Calculated properties

amorphous SiO₂ with 4.1×10¹⁴ OH/cm², tricarbonyl(trimethylenemethane)ruthenium adsorbed on a full inhibitor layer of methanesulfonic acid (bound by MeSO3H + OH* → CH3SO3* + H2O; 3.4 per nm²), less one molecule per cell,, 1.45 nm² periodic slab, gas held at 10 Pa by transition-state theory on HSE06-D3(BJ)//r2SCAN+rVV10 (remark: not checked against measurements; one patch of a glass that a learned potential made; the slab has a lower form; with estimated vibrations) -> log10(θ) at adsorption-desorption equilibrium for the intact molecule, 250 °C, reactions ignored -5.9